{"formula": "Cr2CoNi", "sg": "No. 47", "xc": "DFT (r2SCAN)", "resistivity–mean free path product along the worst axis [×10⁻¹⁶ Ω m²]": 11.7}
{"formula": "Sc3PtCu2In3", "sg": "No. 189", "xc": "DFT (r2SCAN)", "resistivity–mean free path product along the worst axis [×10⁻¹⁶ Ω m²]": 36.6}
{"formula": "Mg2CoB6", "sg": "No. 55", "xc": "DFT (r2SCAN)", "resistivity–mean free path product along the worst axis [×10⁻¹⁶ Ω m²]": 61.3}
{"formula": "Ca2Pd4SnGe3", "sg": "No. 115", "xc": "DFT (r2SCAN)", "resistivity–mean free path product along the worst axis [×10⁻¹⁶ Ω m²]": 48.9}
{"formula": "Ti3Fe4Ge4", "sg": "No. 71", "xc": "DFT (r2SCAN)", "resistivity–mean free path product along the worst axis [×10⁻¹⁶ Ω m²]": 32.1}
{"formula": "RuPt3", "sg": "No. 123", "xc": "DFT (r2SCAN)", "resistivity–mean free path product along the worst axis [×10⁻¹⁶ Ω m²]": 7.93}
{"formula": "Ca4RhGa", "sg": "No. 15", "xc": "DFT (r2SCAN)", "resistivity–mean free path product along the worst axis [×10⁻¹⁶ Ω m²]": 54.6}
{"formula": "NiCu14Sn", "sg": "Amm2", "xc": "DFT (r2SCAN)", "resistivity–mean free path product along the worst axis [×10⁻¹⁶ Ω m²]": 11.2}